DFT results

Compound & Case & Theory & Remark & Result \\
\hline
clean Ru(0001) surface & bis(cyclopentadienyl)nickel adsorbed on a full inhibitor layer of aniline (bound by aniline → C6H6N* + ½ H2; 1.9 per nm²), slab cell with a surface area of 1.57 nm² & transition-state theory on rev-vdW-DF2//r2SCAN+rVV10 & not checked against measurements; with estimated vibrations & Arrhenius desorption activation energy of the intact molecule at 250 °C 0.63 eV; lg(k$_{des}$/s⁻¹), molecular desorption, T = 150 °C 9.1; lg(k$_{des}$/s⁻¹), molecular desorption, T = 250 °C 10.6; lg(k$_{des}$/s⁻¹), molecular desorption, T = 350 °C 11.6 \\
Si(100)-2×1:Cl, with a single Cl on every dimer atom & reaction Cl* + HfCp(NMe2)3 → NMe2* + Hf(C5H5)Cl(NMe2)2 (HfCp(NMe2)3 = (cyclopentadienyl)tris(dimethylamido)hafnium), cell footprint 1.18 nm², gas pressure set to 10 Pa & transition-state theory on HSE06-D3(BJ)//r2SCAN+rVV10 & r2SCAN+rVV10 missed its lab check on sticking probabilities; a lower path may exist; an electron probably moves on adsorption & Arrhenius activation energy for reaction from the adsorbed state (250 °C) 1.36 eV; lg(k/s⁻¹) for the reaction starting from the adsorbed state, 250 °C -2.2 \\